## gaseous (SiH2O)3⁺, doublet, cation of: cyclotrisiloxane
ωB97X-D3(BJ) results
lowest net spin N<sub>α</sub> − N<sub>β</sub> on one SiH<sub>2</sub> group (Hirshfeld partitioning): 0.01
highest SiH<sub>2</sub> group spin population (Hirshfeld): 0.84